{"compound": "amorphous InGaO_x (In/Ga = 1/5)", "system": "O atom (neighbours Ga at 1.84 Å (which has 4 O), Ga at 1.93 Å (6 O), Ga at 1.93 Å (5 O); 3.26 Å from the defect) at an O vacancy (charge 0; the missing O was bonded to 1 In and 3 Ga; nearest metals Ga at 1.3 Å, In at 2.2 Å, Ga at 2.4 Å, Ga at 3.0 Å and In at 3.5 Å), 1 eV broadening, energy scale calibrated to ZnO's measured peak", "method": "LAK with a full core hole on r2SCAN geometries", "remark": "not checked against measurements; a learned potential made the glass", "O K-edge absorption intensity at the top of peak 1 of 3 (as a cross section) [Mb]": 0.95, "O K-edge absorption cross section at the 2nd of 3 peaks [Mb]": 1.10, "O K-edge NEXAFS cross section at the 3rd of 3 maxima [Mb]": 0.61}